a-SiO<sub>2</sub> (4.1 OH/nm²), reaction Ru(PhEt)(Et-chd) → Ru(PhEt)* + Et-chd (Ru(PhEt)(Et-chd) = (1-ethyl-1,4-cyclohexadiene)(ethylbenzene)ruthenium) at a full inhibitor layer of trimethoxy(propyl)silane (bound by Si(nPr)(OMe)3 + H* → SiC5H13O2* + CH4O; 2.8 per nm²), 1.45 nm² cell, gas at 10 Pa by transition-state theory on optB88-vdW//r²SCAN+rVV10 (remark: not checked against measurements; crowded by its periodic images; from a constrained structure, not a true saddle; one patch of a glass that a learned potential made; the final products' energy is unknown; the slab has a lower form; with estimated vibrations) => log10 of the net rate per site in s⁻¹ at 150 °C, for this reaction in the absence of competing ones -62.7, log10 of the net rate per site in s⁻¹ at 250 °C, for this reaction in the absence of competing ones -51.1, log10 of the net rate per site in s⁻¹ at 350 °C, for this reaction in the absence of competing ones -43.2